## underdense amorphous InGaZnO4 of density 5.24 g/cm³, In atom (bonded to 5 O; to 4 O without the defect; 2.82 Å from the defect) at an O vacancy holding one H (charge +1; as H on metal; the missing O was bonded to 2 In and 2 Zn; nearest metals Zn at 1.7 Å, In at 2.3 Å, Zn at 2.4 Å, In at 2.8 Å and Zn at 4.3 Å)
HSE06 on r2SCAN geometries results
remark: such values missed their lab check, which had only other elements; a learned potential made the glass; includes a lasting rearrangement of the glass; the sign means little, as η is near 1
quadrupole coupling C_Q of ¹¹⁵In: 247 MHz